Calculated properties

O-vacancy defect in an a-In-Sn-O film composition of In:Sn = 5:1 (atomic), O coordination 3 In + 1 Sn, mean of 3 sites | HSE (remark: a learned potential made the glass; not checked against measurements; the RPA puts such levels lower in energy; some of its traps are shallow in r2SCAN, and may ionise in a larger cell; leaves out sites that trap nothing; at some sites another trap is over 1 eV lower) | +2/0 defect level depth below the conduction band edge (positive = below EC), after any hop to a lower-energy site in each charge state: -1.28 eV